[DFT-PBEsol] (110)-oriented HfZr3VN5 surface (space group I4mm), 4.5 Å thin film (remark: not the ground state): theoretical band gap = 0.00 eV